Computed values

rutile TiO2 ((111) film clamped to the lattice of RhO2, space group C2/m, the ideal rutile cell's axes a ≤ b, single domain at 0 K and fixed strain) was studied in LDA (remark: the same calculation in r2SCAN+rVV10 missed its lab check; its symmetry isn't settled; undoped rutile TiO2 comes out much too soft), where its directionally averaged static relative permittivity ε_r equals 237, its static out-of-plane permittivity equals 297, its static relative permittivity along the a axis equals 150, its static dielectric tensor component ε_bb equals 150 and its zero-frequency relative permittivity for E ∥ c equals 412. Within HSE06 on r2SCAN+rVV10 geometries, zinc-blende-type AlN alloyed with Cr at a cation fraction of 33.3% (fully relaxed, single Al32Cr16N48 SQS) (remark: not checked against measurements; an electronic state is unsure) is found to have a VBO vs. wurtzite phase, anion-site alignment of 0.26 eV and a conduction band edge position relative to the wurtzite conduction band edge, aligned at the anions of 0.08 eV. Within rev-vdW-DF2, the reaction Ru(Me-amd)2(CO)2* + H* → Ru(Me-amd)(CO)2* + HMe-amd* on Ru(0001) precovered with 10.1 H per nm² (1.59 nm² cell, HMe-amd: N,N'-dimethylacetamidine, Me-amd: N,N'-dimethylacetamidinate) (remark: this method missed its lab check on clean surfaces' barriers; the search may have missed a lower arrangement of the layer; the barrier may be too low, as DFT didn't follow the whole path; DFT didn't follow the whole path) is found to have an energy barrier measured from the isolated adsorbed reactants of 0.86 eV. The point defect Mn(Hf) in ordered Hf0.5Zr0.5O2 (Pc) (total magnetic moment 4 μB for q = -1 and 5 μB for q = -2) was studied in DD-r2SCAN, where its total mass-weighted distortion ΔQ (-1/-2) equals 2.77 amu^½ Å and its max. atomic displacement, -1/-2 equals 0.21 Å. t-phase HfO2 (space group P42/nmc) with 12.5 cation% Ce (polar-phase (111) in-plane lattice, ε_∥ = 0%, this phase in its lowest-energy epitaxial orientation, single quasirandom Hf28Ce4O64 supercell) was studied in HSE06 on r2SCAN+rVV10 geometries (remark: not checked against measurements; the tetragonal cell is distorted, and is tetragonal only on average), where its calculated band gap (counting any defect levels) equals 3.82 eV. Within TASK, the Li-Pt compound LiPt7 (Fm-3m) (remark: not checked against measurements) is found to have a ρ₀λ figure of merit in the constant-mean-free-path approximation of 5.39 ×10⁻¹⁶ Ω m². The point defect Ti(Si) in 3C-SiC (lowest-energy structure taken separately for each charge) was studied in DD-r2SCAN (remark: not checked against measurements), where its elastic dipole P at charge 0, with P_ij = P δ_ij (positive for expansion of the host) equals 7.8 eV. the W_Al defect 2.5 Å beneath the Al/Sc-terminated (111) surface of Al3Sc was studied in r2SCAN+rVV10 on rescaled rev-vdW-DF2 geometries (remark: the same calculation in rev-vdW-DF2 missed its lab check on pure metals), where its W-for-Al substitution energy vs. solid tungsten and aluminum equals 1.49 eV and its seg. energy (ref. like site at depth 4.9 Å, negative favors this site) equals -0.09 eV. Within r2SCAN, a Ga atom (bonded to 4 O; 3.04 Å from the defect) at interstitial H (charge +1; as a hydroxyl; nearest metals In at 2.6 Å, Ga at 2.8 Å, In at 2.8 Å, Ga at 3.0 Å and Ga at 3.0 Å) in amorphous In-Ga oxide (In:Ga = 1:1) (remark: not checked against measurements; a learned potential made the glass; without the cell's charged background, about 0.2 eV higher per unit of positive charge; with the core hole its sign may differ) is found to have an initial-state Ga 1s core-level shift (CLS) from the mean Ga binding energy in the defect-free film of -0.03 eV and a Ga 1s binding energy shift in the initial-state approximation, relative to the same atom without the defect of 0.02 eV. Within r2SCAN+rVV10//rev-vdW-DF2, NH3 adsorbed on Ir(111) (slab cell with a surface area of 1.03 nm²) is found to have an average adsorption energy per adsorbate at a coverage of 7.8 nm⁻² (negative if bound) of -0.74 eV. Within HSE06 on r2SCAN geometries, 3C-SiC (F-43m) with Ga on 6.25% of the Si sites (3.0×10²¹ cm⁻³) (periodic array of neutral dopants, at the undoped r2SCAN lattice, no spin-orbit coupling) (remark: not checked against measurements) is found to have a change in energy with doping of the lowest level arising from valence band edge splitting of -0.757 eV, a VBM spectral weight (lowest split component) of 11 %, a change in energy with doping of the next-to-lowest level arising from valence band edge splitting of 0.294 eV and a weight of the second-lowest split VBM level in the spectral function of 86 %. gaseous SiHEt3 (name: triethylsilane) was studied in ωB97X-D3(BJ), where its net atomic charge of silicon in the Hirshfeld scheme equals 0.34 e, its Hirshfeld charge of the lone H atom attached to the central Si atom equals -0.10 e and its Hirshfeld charge q(Et) of each ethyl ligand equals -0.08 e. Within ωB97M-V//r2SCAN+rVV10, CoCp2 adsorbed on hydroxylated α-Al2O3(0001), with 15.3 bridging OH per nm² (molecular adsorption, coverage 0.73 nm⁻²) (remark: not checked against measurements) is found to have an adsorption energy (negative if bound) of -0.82 eV. Within r2SCAN+rVV10, a neutral Ga atom on Al's site in unpassivated clean AlN(10-10) surface (in-plane supercell area 1.23 nm²) is found to have a Bader charge of the Ga atom (in the top atomic layer) of 1.55 e, a Bader charge of the Ga atom (in the second atomic layer) of 1.67 e, a Bader charge of the Ga atom (in the third atomic layer) of 1.64 e, a Bader charge of the Ga atom (in the fourth atomic layer) of 1.66 e and a Bader charge of the Ga atom (in the sixth atomic layer) of 1.66 e. Within (RPA+rSE)@PBEsol//r2SCAN+rVV10, the reaction O(surface) + 2 HF(g) → 2 F(surface) + H2O(g) on rearranged form of bare β-Ga2O3(010), after replacing 7.3 O per nm² by 2 F each (1.37 nm² cell) (remark: not checked against measurements; a rebuilt layer, which a real surface needn't reach) is found to have a mean reaction energy between zero coverage and this coverage of -1.93 eV. The point defect As(i) in zincblende GaAs (F-43m) (lowest-energy structure taken separately for each charge) was studied in HSE06 (remark: a charge isn't stable at this strain), where its thermodynamic transition level ε(0/-1) relative to the valence band maximum at a hydrostatic volumetric strain of +1.5% equals 0.898 eV, its (0/-1) transition level above the valence band maximum under -2% biaxial (001) in-plane strain, for the lowest-energy orientation equals 0.690 eV, its (0/-1) transition level above the valence band maximum under +2% biaxial (001) in-plane strain, for the lowest-energy orientation equals 0.680 eV and its defect level E(0/-1) − E_v in the most stable orientation, uniaxially stressed along [110] to +1% strain equals 0.874 eV.